Simulation summary

Formula & Case & Method & Remark & Result \\
\hline
Ge(111), with one H on each top Ge atom & etch step (*Ge)SiI3 + HF(g) → *GeH + SiI3F(g) (HF breaking the last Si-Ge back bond), 1.25 nm² cell & transition-state theory on RPBE//r2SCAN+rVV10 & r2SCAN+rVV10 missed its lab check on barriers; a lower path may exist & base-10 logarithm of the reaction rate in s⁻¹ per unoccupied site, starting from the gaseous reactant at 1 Torr and 25 °C -26.6; base-10 logarithm of the reaction rate in s⁻¹ per unoccupied site, starting from the gaseous reactant at 1 Torr and 250 °C -14.0; base-10 logarithm of the reaction rate in s⁻¹ per unoccupied site, starting from the gaseous reactant at 1 Torr and 600 °C -7.1 \\
aqueous cleavage of the Si-O bond of Si(OH)3-OC(O)CH3 (a cluster model of deposited SiO2) by HF2⁻ & 1 M etchant, 3 more waters treated explicitly, associative channel & ωB97M-V/C-PCM//B3LYP-D4 & this method missed its lab check; the change with temperature is unreliable & log10 of the per-bond transition state theory rate in s⁻¹ at 80 °C in 1 M etchant 7.1 \\